| Crystal | Space group | Theory | min. optical phonon freq. at Γ (imag. as negative) [cm^-1] |
|---|---|---|---|
| ordered Sc0.5Ga0.5N | Cmmm | GGA-PBEsol | 41.06 |